{"formula": "CsRbNiF6", "sg": "F-43m", "case": "barium-on-rubidium substitution, site fraction 1/4", "xc": "DFT (PBEsol)", "total magnetic moment per cell [Bohr magnetons]": 1, "largest atomic spin magnetic moment [Bohr magnetons]": 0.179}
{"formula": "YAl5N6", "sg": "P3m1", "case": "lead-on-aluminum substitution (site 2 of 5), site fraction 1/15", "xc": "DFT (r2SCAN)", "total magnetic moment per cell [Bohr magnetons]": 1, "largest atomic spin magnetic moment [Bohr magnetons]": 0.195}
{"formula": "Li2AgCl3", "sg": "Immm", "case": "neutral F interstitial, 30-atom cell", "xc": "DFT (PBEsol)", "remark": "doubtful", "total magnetic moment per cell [Bohr magnetons]": 0.005, "largest atomic spin magnetic moment [Bohr magnetons]": 0.001}
{"formula": "Zr3GeO8", "sg": "I-42m", "case": "vanadium-on-zirconium substitution (4-fold site), doped with 8.33% vanadium", "xc": "DFT (PBE)", "total magnetic moment per cell [Bohr magnetons]": 0.998, "largest atomic spin magnetic moment [Bohr magnetons]": 0.930}
{"formula": "Ge3Si3N8", "sg": "P-6", "case": "carbon-on-nitrogen substitution (next to 1 Ge and 2 Si), doped with 12.5% carbon", "xc": "SCAN", "total magnetic moment per cell [Bohr magnetons]": 1, "largest atomic spin magnetic moment [Bohr magnetons]": 0.254}
{"formula": "CaCrF4", "sg": "I4/mcm", "case": "neutral chromium vacancy, 24-atom host supercell", "xc": "DFT-LDA", "total magnetic moment per cell [Bohr magnetons]": 10, "largest atomic spin magnetic moment [Bohr magnetons]": 3.942}
{"formula": "Na7Al3O8", "sg": "P-1", "case": "neutral aluminum vacancy (site 3 of 3), 36-atom host supercell", "xc": "DFT (PBEsol)", "total magnetic moment per cell [Bohr magnetons]": 3, "largest atomic spin magnetic moment [Bohr magnetons]": 0.801}
{"formula": "K2TaNbO6", "sg": "Fm-3m", "case": "ruthenium-on-tantalum substitution, site fraction 1/4", "xc": "RPBE", "total magnetic moment per cell [Bohr magnetons]": 3, "largest atomic spin magnetic moment [Bohr magnetons]": 1.398}
{"formula": "InGa2AlO6", "sg": "Cm", "case": "neutral gallium vacancy (4-fold site), 30-atom host supercell", "xc": "DFT (PBEsol)", "total magnetic moment per cell [Bohr magnetons]": 2.999, "largest atomic spin magnetic moment [Bohr magnetons]": 0.563}
{"formula": "BeZn2S3", "sg": "P3m1", "case": "indium-on-zinc substitution (site 2 of 2), doped with 12.5% indium", "xc": "DFT-LDA", "remark": "doubtful: the moment doesn't fit the electron count, so bands are partly filled on this k-mesh", "total magnetic moment per cell [Bohr magnetons]": 0.554, "largest atomic spin magnetic moment [Bohr magnetons]": 0.100}
{"formula": "AlB5N6", "sg": "Cm", "case": "Se substituting for N (site 2 of 6), 1 in 18", "xc": "rVV10", "total magnetic moment per cell [Bohr magnetons]": 1, "largest atomic spin magnetic moment [Bohr magnetons]": 0.151}
{"formula": "rock-salt lead(II) sulfide", "case": "neutral sulfur antisite on the lead site, 32-atom host supercell", "xc": "hybrid DFT (HSE06)", "remark": "doubtful", "total magnetic moment per cell [Bohr magnetons]": 2}
{"formula": "M'-yttrium tantalate", "case": "nitrogen-on-oxygen substitution (4-fold site), doped with 12.5% nitrogen", "xc": "DFT (r2SCAN)", "total magnetic moment per cell [Bohr magnetons]": 1}
{"formula": "aluminum nitride", "case": "neutral nitrogen vacancy, 36-atom host supercell", "xc": "SCAN", "total magnetic moment per cell [Bohr magnetons]": 1, "largest atomic spin magnetic moment [Bohr magnetons]": 0.044}
{"formula": "WSeTe", "sg": "P-6m2", "case": "tantalum-on-tungsten substitution (next to 6 Te), doped with 25% tantalum", "xc": "DFT-LDA", "remark": "doubtful: the moment doesn't fit the electron count, so bands are partly filled on this k-mesh", "total magnetic moment per cell [Bohr magnetons]": 0.669, "largest atomic spin magnetic moment [Bohr magnetons]": 0.220}
{"formula": "Mg2SnSiN4", "sg": "I-4", "case": "Sb substituting for Mg (site 1 of 2), 1 in 8", "xc": "AM05", "remark": "doubtful", "total magnetic moment per cell [Bohr magnetons]": 0.001, "largest atomic spin magnetic moment [Bohr magnetons]": 0.001}
{"formula": "Ga4Se3S", "sg": "P3m1", "case": "Hg substituting for Ga (site 2 of 8), 12.5% Hg", "xc": "optB88-vdW", "remark": "doubtful: a missing or small moment may come from starting with too little spin, or none", "total magnetic moment per cell [Bohr magnetons]": 0.000, "largest atomic spin magnetic moment [Bohr magnetons]": 0.000}
{"formula": "K2TaSbO6", "sg": "P4/mmm", "case": "nitrogen-on-oxygen substitution (next to 2 Ta), doped with 16.7% nitrogen", "xc": "rSCAN", "total magnetic moment per cell [Bohr magnetons]": 1, "largest atomic spin magnetic moment [Bohr magnetons]": 0.599}
{"formula": "ilmenite nickel(II) titanate", "sg": "R-3", "case": "gallium-on-nickel substitution, site fraction 1/8", "xc": "DFT (PBE)", "total magnetic moment per cell [Bohr magnetons]": 13, "largest atomic spin magnetic moment [Bohr magnetons]": 1.460}
{"formula": "GeHfO4", "sg": "F-43m", "case": "indium-on-hafnium substitution, site fraction 1/4", "xc": "r2SCAN+D3(BJ)", "total magnetic moment per cell [Bohr magnetons]": 1, "largest atomic spin magnetic moment [Bohr magnetons]": 0.186}
{"formula": "GaAl2N3", "sg": "P3m1", "case": "tin-on-gallium substitution, site fraction 1/4", "xc": "DFT-LDA", "remark": "doubtful", "total magnetic moment per cell [Bohr magnetons]": 0.411, "largest atomic spin magnetic moment [Bohr magnetons]": 0.030}
{"formula": "cubic magnesium peroxide", "case": "neutral lithium interstitial, 24-atom host supercell", "xc": "DFT (PBEsol)", "total magnetic moment per cell [Bohr magnetons]": 0.999, "largest atomic spin magnetic moment [Bohr magnetons]": 0.137}
{"formula": "MoSeTe", "sg": "P-6m2", "case": "neutral Se-on-Mo antisite (next to 6 Te), 24-atom cell", "xc": "DFT-LDA", "remark": "doubtful: the moment doesn't fit the electron count, so bands are partly filled on this k-mesh", "total magnetic moment per cell [Bohr magnetons]": 0.666, "largest atomic spin magnetic moment [Bohr magnetons]": 0.320}
{"formula": "zinc-blende titanium carbide", "sg": "F-43m", "case": "neutral titanium vacancy, 32-atom host supercell", "xc": "DFT (r2SCAN)", "total magnetic moment per cell [Bohr magnetons]": 2, "largest atomic spin magnetic moment [Bohr magnetons]": 0.192}
{"formula": "iron(III) niobate", "sg": "F222", "case": "magnesium-on-iron substitution, site fraction 1/6", "xc": "DFT (PBEsol)", "total magnetic moment per cell [Bohr magnetons]": 4, "largest atomic spin magnetic moment [Bohr magnetons]": 3.702}
{"formula": "Hg3Zn3S5Se", "sg": "P3m1", "case": "B substituting for Zn (site 3 of 3), 1 in 9", "xc": "HSE06+D3(BJ)", "remark": "doubtful", "total magnetic moment per cell [Bohr magnetons]": 0.000, "largest atomic spin magnetic moment [Bohr magnetons]": 0.000}
{"formula": "Mg5ZnO6", "sg": "C2/m", "case": "neutral magnesium vacancy (site 3 of 3), 24-atom host supercell", "xc": "DFT (PBE)", "total magnetic moment per cell [Bohr magnetons]": 2, "largest atomic spin magnetic moment [Bohr magnetons]": 0.238}
{"formula": "Ba2ZrSnO6", "sg": "P4/mmm", "case": "neutral oxygen vacancy (next to 2 Zr), 30-atom host supercell", "xc": "DFT (PBEsol)", "remark": "doubtful: the moment doesn't fit the electron count, so bands are partly filled on this k-mesh", "total magnetic moment per cell [Bohr magnetons]": 0.542, "largest atomic spin magnetic moment [Bohr magnetons]": 0.036}
{"formula": "MnCr2S4", "sg": "I41/amd", "case": "neutral Cr-on-Mn antisite, 28-atom cell", "xc": "DFT-LDA", "remark": "doubtful: the moment doesn't fit the electron count, so bands are partly filled on this k-mesh", "total magnetic moment per cell [Bohr magnetons]": 36.46, "largest atomic spin magnetic moment [Bohr magnetons]": 3.404}
{"formula": "ilmenite-type zinc metagermanate", "case": "boron-on-germanium substitution, doped with 12.5% boron", "xc": "DFT (PBE)", "total magnetic moment per cell [Bohr magnetons]": 1, "largest atomic spin magnetic moment [Bohr magnetons]": 0.188}
{"formula": "kyanite (Al2SiO5)", "sg": "P-1", "case": "neutral aluminum vacancy (site 3 of 4), 32-atom host supercell", "xc": "AM05", "total magnetic moment per cell [Bohr magnetons]": 3, "largest atomic spin magnetic moment [Bohr magnetons]": 0.502}
{"formula": "cubic calcium zirconate", "sg": "Pm-3m", "case": "niobium-on-zirconium substitution, doped with 25% niobium", "xc": "rSCAN", "remark": "doubtful: the moment doesn't fit the electron count, so bands are partly filled on this k-mesh", "total magnetic moment per cell [Bohr magnetons]": 0.719, "largest atomic spin magnetic moment [Bohr magnetons]": 0.344}